First-principles data

Calculations on an atomically thin sheet of GaTe with r²SCAN yield a softest optical mode frequency at q = 0 (negative if unstable) of 46.62 1/cm.